r²SCAN+rVV10 run on a 4-atom Mg cluster on Ru(0001), lowest flat-lying form (remark: the program warned about an electronic state) finished: shortest Mg-Mg distance in the cluster = 3.09 Å, nearest-neighbour distance to surface Ru = 2.57 Å, net atomic charge summed over the cluster, Bader method = 4.55 e, cluster-projected net spin moment, Hirshfeld scheme = 0.0 μB, adhesion energy of the cluster to the support, without cluster relaxation energy (positive = attractive) = 9.49 eV
r²SCAN+rVV10 run on a 3-atom Mg cluster on TiN(111), with a full layer of NH in the places of the next N, lowest flat-lying form (remark: an idealized termination) finished: shortest Mg-Mg distance in the cluster = 2.99 Å, nearest-neighbour distance to surface N = 2.07 Å, cluster-projected net spin moment, Hirshfeld scheme = 0.0 μB, adhesion energy of the cluster to the support, without cluster relaxation energy (positive = attractive) = 4.63 eV